Computed values

According to DFT-PBE, the (11-20) surface of Ti2NCl (space group P-6m2) (9.0 Å film) has a surface energy of 0.87 J/m².